DFT results

| Formula | System | Theory | Remark | Oxygen–silicon bond length [Å] | Interatomic distance of the O-Al bond (substrate to adsorbate) [Å] |
|---|---|---|---|---|---|
| amorphous SiO2 with 4.1 OH per nm² | surface O atom (bonded to Si, and to Al of the adsorbate; level with the adsorbate-free surface's top heavy atom; one of 2 alike) beside the adsorbed product of the step O-H* + O-AlEt2* → (O)2AlEt* + C2H6 (earlier: AlEt3 monomer binds at O-H and loses Et as C2H6), coverage 0.69 per nm² | r2SCAN+rVV10 | one small patch, and a learned potential made the glass; the surface is metastable, as it has a lower form; the product may have lower forms | 1.59 | 1.69 |